Calculated properties

* orthorhombic Pb4Hf2TiSnO12 (Imm2): DFT-PBE ΔEf -2.19 eV per atom